Calculated properties

At the r²SCAN level, RuNiCu (P3m1) shows an electronic DOS in a window of about ±0.2 eV centered on the Fermi energy of 1.114 states/eV per atom and a mean Fermi velocity ⟨v_F⟩ of 3.143 10⁵ m/s. According to PBE, VN (#194) has an electronic DOS in a window of about ±0.2 eV centered on the Fermi energy of 0.503 states/eV per atom and a mean Fermi velocity ⟨v_F⟩ of 2.718 10⁵ m/s. At the PBEsol level, SrVSb2 (#139) ((110) in-plane biaxial strain of +1%) shows an electronic DOS in a window of about ±0.2 eV centered on the Fermi energy of 0.658 states/eV per atom, a maximum local spin moment of 1.310 μB, an energy difference ΔE with respect to the unstrained lattice of 1.183 meV atom⁻¹ and an average in-plane normal stress (+ tensile, − compressive) of 0.897 GPa. At the PBEsol level, HfTa2C3 (#71) shows an electronic DOS in a window of about ±0.2 eV centered on the Fermi energy of 0.276 states/eV per atom. At the PBE level, Mn6SnBi (#187) ((11-20) in-plane biaxial strain of -2%) shows an electronic DOS in a window of about ±0.2 eV centered on the Fermi energy of 0.805 states/eV per atom, a spin polarization near the Fermi level of 7.53 %, a maximum local spin moment of 1.746 μB, an energy difference ΔE with respect to the unstrained lattice of 9.178 meV atom⁻¹ and an average in-plane normal stress (+ tensile, − compressive) of -5.464 GPa. According to PBEsol, TiNb2N3 (#164) has an electronic DOS in a window of about ±0.2 eV centered on the Fermi energy of 0.446 states/eV per atom. At the PBEsol level, Ti6GaAs (#187) ((0001) in-plane biaxial strain of -2%) shows an electronic DOS in a window of about ±0.2 eV centered on the Fermi energy of 0.898 states/eV per atom and an average in-plane normal stress (+ tensile, − compressive) of -5.575 GPa. At the r²SCAN level, VWN2 (Pmm2) shows an electronic DOS in a window of about ±0.2 eV centered on the Fermi energy of 0.477 states/eV per atom. According to PBEsol, CoIrAl5 (#8) has an electronic DOS in a window of about ±0.2 eV centered on the Fermi energy of 0.430 states/eV per atom. According to PBEsol, CoSi (#59) has an electronic DOS in a window of about ±0.2 eV centered on the Fermi energy of 0.662 states/eV per atom, a mean Fermi velocity ⟨v_F⟩ of 2.665 10⁵ m/s, a spin polarization near the Fermi level of 5.67 % and a maximum local spin moment of 0.411 μB. At the LDA level, GaSb (Fm-3m) shows an electronic DOS in a window of about ±0.2 eV centered on the Fermi energy of 0.588 states/eV per atom and a mean Fermi velocity ⟨v_F⟩ of 11.39 10⁵ m/s. According to optB88-vdW, Ba3Si (#193) has an electronic DOS in a window of about ±0.2 eV centered on the Fermi energy of 1.501 states/eV per atom. At the PBEsol level, NiZn (#123) (cell parameters taken from PdZn) shows an electronic DOS in a window of about ±0.2 eV centered on the Fermi energy of 0.383 states/eV per atom, a mean Fermi velocity ⟨v_F⟩ of 6.158 10⁵ m/s and a maximum local spin moment of 0.000 μB. According to TPSS, Ti2ZrMoSi4 (#12) has an electronic DOS in a window of about ±0.2 eV centered on the Fermi energy of 0.537 states/eV per atom. At the PBEsol level, Pr2MgSnO6 (#123) (pressurized to 2.5 GPa) shows an electronic DOS in a window of about ±0.2 eV centered on the Fermi energy of 1.748 states/eV per atom, a spin polarization near the Fermi level of 100 % and a maximum local spin moment of 1.919 μB. According to PBEsol, a nanosheet of CrNbSe4 has an electronic DOS in a window of about ±0.2 eV centered on the Fermi energy of 0.444 states/eV per atom, a spin polarization near the Fermi level of 10.18 % and a maximum local spin moment of 2.265 μB.